compound & symmetry & system & method & remark & result \\
\hline
Ba5Sb2O2 & P4/mmm & - & r2SCAN & - & net magnetic moment μ 0.0 μ_B/atom \\
orthorhombic SnMg$_2$GeN$_4$ & Pmn2$_1$, orthorhombic & - & HSE06 & without LO-TO splitting & top zone-centre optical mode 748 cm^-1 \\
Sm3Cu3Sb4 & I-43d & interstitial P & the study of a defect (r²SCAN, against HSE06's band edges) & - & defect formation energy (DFE) with E$_F$ at the center of the band gap, under defect-favoring growth conditions 3.25 eV; midgap interstitial formation energy E$_{form}$ relative to the elemental phase 2.33 eV \\
tetragonal Zn$_2$Tb$_3$ & I4/mmm, tetragonal & - & r²SCAN+rVV10 & - & D$_{calc}$ 8.34 g/cm3; energy above the convex hull of competing phases 19 meV per atom; density of states at the Fermi level 0.80 per eV per atom \\
tetragonal Cd$_2$Au$_4$La & I4/mmm, tetragonal & - & r2SCAN & - & compression modulus 103 GPa \\
tetragonal HgPm$_4$Se$_3$ & I4/mmm, tetragonal & - & r2SCAN & 100% if the elements aren't told apart & surface area fraction of the dominant form on the equilibrium crystal shape 67 % \\
monoclinic AuSbTe & C2/c, monoclinic & - & r²SCAN+rVV10 & - & net magnetic moment μ 0.0 μ_B/atom \\
MnO₆TeTl & P312, No. 149 & - & HSE06 & - & computed E$_g$ 0.0 eV \\
tetragonal ordered GaSb$_{0.5}$As$_{0.5}$ & I$\bar{4}$2d, tetragonal & (102) slab & r²SCAN+rVV10 & - & surface energy per unit area 0.8 J/m^2 \\
rhombohedral BiGeTe$_3$ & R$\bar{3}$, rhombohedral & - & HSE06 & - & computed E$_g$ 1.0 eV \\
hexagonal Au$_3$La & P6$_3$/mmc, hexagonal & - & r2SCAN & with spin-orbit coupling & energy above the convex hull of competing phases 55 meV per atom \\
monoclinic PdCuS$_2$ & C2/m, monoclinic & (100) slab & r2SCAN & - & surface energy per unit area 0.3 J/m^2 \\